Simulation summary

compound; space group; case; method; result
Pd3Se4; C2/m; -; r²SCAN+rVV10; "ρ 7.79 g cm⁻³; energy relative to competing phases 32 meV/atom; cohesive energy Ec 3.77 eV atom⁻¹; Fermi-level density of states 0.41 per eV per atom"
Nb14S5; Pnma; temperature: 1600; PET-MAD; difference between the highest and lowest coefficients of linear thermal expansion along the lattice axes over 300–1600 K, from molecular dynamics with a universal machine-learning interatomic potential 5.1 10⁻⁶/K
MoScSi; Pnma; (101)-oriented surface; r2SCAN meta-GGA; E_surf 1.95 J/m^2
Bi2SrTe4; R-3m; (0001)-oriented surface; r2SCAN meta-GGA; valence band maximum below the vacuum level 5.89 eV